Calculated properties

orthorhombic Cu₂InSr₂ (Cmmm, orthorhombic)
functional: DFT-r2SCAN
colour CIELAB (L*): 77
colour CIELAB (a*): 7
colour CIELAB (b*): 11
colour CIELAB (C*): 13

tetragonal CaRh₂Y (P4/mmm, tetragonal)
functional: DFT-r2SCAN
colour CIELAB (L*): 76
colour CIELAB (a*): 0.00
colour CIELAB (b*): 13
colour CIELAB (C*): 13